Computed values

formula; symmetry; functional; minimum optical phonon frequency at q = 0 (r2SCAN, imaginary given as negative) [cm-1]; frequency of the top phonon branch at Γ at the r2SCAN level, ignoring LO-TO splitting [cm-1]; r2SCAN frequency of the softest cell-doubling mode (imaginary shown as negative) [cm-1]; frequency of the most unstable phonon mode from r2SCAN (negative, or 0 if all modes are stable) [cm-1]; ω_max (r2SCAN) [cm-1]; mean vibrational frequency from the r²SCAN functional [cm-1]
cesium bismuth selenide Cs2Bi4Se7; P21/m; r2SCAN+rVV10, harmonic; 25; 183; 13; 0; 185; 94